Simulation summary

crystal	symmetry	case	theory	remark	conduction band minimum below the vacuum level [eV]	measured
tetragonal SnO	-	2D sheet, layer number N = 1	PBE+D3(BJ)	-	2.37	SnO (P4/nmm): electron affinity = 3.8 eV (printed film about 4 nm thick, UPS)
WMoSe4 (tungsten molybdenum selenide)	C2/m	2D sheet, layer number N = 1	PBE+D3(BJ)	-	3.66	-
CsKBr2	-	(11-20) film, about 7 Å thick, with Rb for the outermost Cs	PBE0@PBE	-	1.18	-
InGa2PAs2	Imm2	(100) surface, 8.1 Å film	r2SCAN meta-GGA	-	3.89	-
Sb4Se5S	-	sheet	DFT-LDA	-	4.46	-
GeSSe	P3m1	2D sheet, 2-layer	r2SCAN+D3(BJ)	doubtful	6.14	-
LaLuO3	Pnma	(100) surface, 9.0 Å film	PBE+D3(BJ)	-	2.22	-
Sn2Sb2Te5(010) surface	Cm	6.2 Å thick film	HSEsol	-	3.81	-
Cd2SeTe(11-20) surface	P3m1	4.5 Å thick film	HSEsol	-	3.38	-
Sn2CGe(100) surface	Pmn21	3.9 Å thick film	DFT (PBEsol)	-	3.89	-
Si2GeN4(010) surface	P21/m	4.5 Å thick film	PBE+D3	-	5.37	-
9R-ZnS(11-20) surface	-	7.7 Å thick film	HSE06 hybrid DFT	-	3.14	ZnS (zincblende, F-43m): electron affinity = 3.9 eV
InGaSe2 (indium gallium selenide)	P-3m1	2D sheet, 2-layer	HSE03	-	4.07	-
ZnO (zinc oxide)	F-43m	(110) surface, 8.2 Å thick film	RPBE	-	4.49	ZnO (P63mc): electron affinity = 4.4 eV
Ge2STe(010) surface	Cm	11.9 Å thick film	TPSS	-	4.03	-
Al4PAs2Sb	-	film, in (11-20) orientation,, thickness ≈ 8 Å, indices referred to the ordered cell	PBE+D4	-	4.28	-
fluorite-type SrF2(110) surface	-	12.2 Å thick film	DFT (PBEsol)	-	0.92	-
Zn2SrBaO2S2(010) surface	Amm2	9.6 Å thick film	HSEsol	-	2.21	-
CdPbSSe(11-20) surface	R3m	4.0 Å thick film	DFT (PBE)	-	3.33	-
Al2PAs(11-20) surface	R3m	13.9 Å thick film	HSE06 hybrid DFT	-	4.33	-
PbSb2O6-type CaSb2O6	P-31m	(11-20) surface, 5.3 Å film	revTPSS	-	5.22	-
MgZnSe2 (magnesium zinc selenide)	-	film, in (11-20) orientation,, roughly 8 Å in thickness, corresponding to a {110} face of the cubic parent	DFT (PBEsol)	-	3.72	-
LuN (lutetium nitride)	Fm-3m	(001) surface, 11.8 Å thick film	r2SCAN meta-GGA	-	2.85	-
bulk Janus 3R-MoSSe	-	2D sheet, 4-layer	DFT-LDA	doubtful	5.98	-